crystal  space group  method  result
Ti3SnO  Pm-3m  r2SCAN meta-GGA  O 2p orbital occupancy per atom 4.9; occupied O 2p band centre relative to EF -7.57 eV
LaRh2GaSi  I4mm, no. 107  r2SCAN meta-GGA  La 5d orbital occupancy per atom 2.1; occupied La 5d band centre relative to EF -2.79 eV; La 4f orbital occupancy per atom 0.2; occupied La 4f band centre relative to EF -2.11 eV; Rh 4d orbital occupancy per atom 8.3; occupied Rh 4d band centre relative to EF -2.97 eV
Sc2RhGe3  Cm, no. 8  r2SCAN meta-GGA  Ge 4p orbital occupancy per atom 2.9; occupied Ge 4p band centre relative to EF -3.66 eV
Y2ScZrAs4  P2/m  r2SCAN meta-GGA  Y 4d orbital occupancy per atom 2.0; Sc 3d orbital occupancy per atom 1.8; occupied Sc 3d band centre relative to EF -2.88 eV; Zr 4d orbital occupancy per atom 2.9; As 4s orbital occupancy per atom 1.5; occupied As 4s band centre relative to EF -11.23 eV